{"formula": "Cd2Mg3Zn5Te10", "sg": "Pm", "xc": "PET-OMat-S (machine-learned potential)", "bulk modulus B0 [GPa]": 38}